formula & symmetry & case & method & remark & result \\
\hline
a-SiO2 (4.1 OH/nm²) & - & surface O atom (bonded to Si, and to Si of the adsorbate; 0.5 Å below the adsorbate-free surface's top heavy atom) beside reacted SiH3(NiPr2) (split into C6H16NSi (on O) and H (on Si)), adsorbed at a surface density of 0.69 × 10¹⁴ per cm² & r2SCAN ΔSCF on r2SCAN+rVV10 geometries & its lab check passed, but had no case like this; one small patch, and a learned potential made the glass; the surface is metastable, as it has a lower form; other products may be lower & core-level O 1s binding energy (from the vacuum level of the adsorbate-free surface, calibrated to one measured line) 538.14 eV; core-level O 1s binding-energy shift (relative to the substrate's own line) -0.07 eV; initial-state part of the O 1s shift (relative to the substrate's own line) 0.05 eV; final-state (screening) part of the O 1s shift (relative to the substrate's own line) -0.12 eV \\
the reaction CO* → C* + O* on Si-terminated C54-TiSi2(111) precovered with 13.2 Si per nm² & - & 1.36 nm² cell & optB88-vdW//rev-vdW-DF2 & the same calculation in rev-vdW-DF2 missed its lab check on clean surfaces' barriers; the surface itself rearranges; the search may have missed a lower arrangement of the layer; the clean surface's value is doubtful & energy of the transition state less that on the clean surface, both relative to the gas -0.21 eV \\
Si–H bond cleavage in SiF3-H by H2O in aqueous solution & - & +3 explicit H2O, pure H2O, associative & PBE0-D3(BJ)/SMD//B3LYP-D4 & this method missed its lab check; no saddle was found, so a constrained structure stands in for it; in ωB97M-V/SMD it lies below a neighboring minimum, so is no barrier from that side & Gibbs energy of the first transition state relative to the separated reactants (Si-O forms, 25 °C) 23.9 kJ/mol \\
HF adsorbate on the clean (111) surface of copper & - & molecular adsorbate, areal density 1.14 nm⁻² & vdW-DF2 & the same calculation in r2SCAN+rVV10 missed its lab check & adsorption energy (negative if bound) -0.14 eV \\
(0001)-oriented α-Al2O3 with its surface hydroxylated to 15.3 bridging OH per nm² & - & Hf atom (in C3H8HfN; bonded to N, and to 3 O of the surface) of the adsorbed product of the step O-H* + (O)2Hf(NEtMe)2* → (O)3Hf(NEtMe)* + HNEtMe (earlier: Hf(NEtMe)4 binds at O-H and loses NEtMe as HNEtMe, then the grafted group loses NEtMe as HNEtMe to another O-H), adsorbed at a surface density of 0.73 × 10¹⁴ per cm² & PBEsol ΔSCF on r2SCAN+rVV10 geometries & its lab check passed, but had no case like this; its calibration, in a metal, may not carry over; the product may have lower forms; less sure for a transition metal in a compound & core-level Hf 4f7/2 binding energy (from the vacuum level of the adsorbate-free surface, calibrated to one measured line) 19.32 eV \\
cubic Li2Pd3B & P4332, cubic & r2SCAN-relaxed structure & r2SCAN + Boltzmann transport with a constant mean free path & not checked against measurements & transverse orbital magnetoresistance Δρ/ρ (averaged over three axes, with field times mean free path at 100 T nm) 3.3 %; transverse orbital magnetoresistance Δρ/ρ (averaged over three axes, with field times mean free path at 1000 T nm) 100 %; longitudinal orbital magnetoresistance Δρ/ρ (averaged over three axes, with field times mean free path at 100 T nm) 1.5 %; longitudinal orbital magnetoresistance Δρ/ρ (averaged over three axes, with field times mean free path at 1000 T nm) 21 % \\
surface reaction CCC_ads → C2_ads + C_ads over Ir(111) & - & - & optB88-vdW//rev-vdW-DF2 & the same calculation in rev-vdW-DF2 missed its lab check & activation barrier from the adsorbed reactant 1.04 eV \\
the gas-phase dissociative ionization e⁻ + SiHFBrI → SiHFI + Br⁺ + 2 e⁻ & - & - & PBE0-D3(BJ)//ωB97X-D3(BJ) & not checked against measurements & thermochemical threshold energy at 0 K 15.67 eV \\
the reaction Ni(CH2CHCH2)(Cp)* → Ni(Cp)* + CH2CHCH2* on Al/Ni-terminated NiAl(110) precovered with 12.8 Al per nm² & - & 0.94 nm² cell & rev-vdW-DF2 & DFT didn't follow the whole path & Ni-C distance in the transition state (breaking bond) 1.97 Å; magnitude of the transition state's imaginary frequency (rigid slab) 74 cm-1; net Bader charge on the adsorbate in the transition state -0.65 e; zero-point correction to the forward barrier -0.07 eV \\
silicon (100) surface in the 2×1 reconstruction with one hydrogen atom bonded to each dimer atom & - & C atom (in C11H21O2; bonded to 3 H and C; one of 6 alike) of reacted 2,2,6,6-tetramethyl-3,5-heptanedione (enol) (turned into C11H21O2 (with H from the slab, on Si)), adsorbed at a surface density of 0.42 × 10¹⁴ per cm² & PBEsol ΔSCF on r2SCAN+rVV10 geometries & not checked against measurements; other products may be lower & core-level C 1s binding-energy shift (relative to C bonded to 3 H and C in gaseous Hthd, 1.54 Å from its heavy neighbour) -0.97 eV \\
amorphous InGaZnO4 & - & O atom (bonded to 2 In, 1 Ga and 1 Zn; 2.89 Å from the defect) at an O vacancy holding one H (charge +1; as H on metal; the missing O was bonded to 3 In; nearest metals In at 2.0 Å, In at 2.1 Å, In at 2.3 Å, Zn at 3.1 Å and In at 3.1 Å) & r²SCAN & such values missed their lab check; a learned potential made the glass & quadrupole coupling C_Q of ¹⁷O 2.12 MHz; field-gradient asymmetry η 0.51 \\
amorphous In-Zn-O with In:Zn = 1:3 & - & Zn atom (bonded to 4 O at 1.93 to 2.34 Å), defect-free, melt-quenched sample 2 & r2SCAN with semicore states & such values missed their lab check; a learned potential made the glass & quadrupole coupling C_Q of ⁶⁷Zn 46.8 MHz \\